PET-OMat-S (machine-learned potential) run on Ga2Ti5 (C2/m) finished: minimum optical phonon frequency ω_min at the Γ point (imaginary modes negative) = 124.7 cm-1
SevenNet-l3i5 (machine-learned potential) run on SnUO4 (I4_1/amd) finished: minimum optical phonon frequency ω_min at the Γ point (imaginary modes negative) = -134.7 cm-1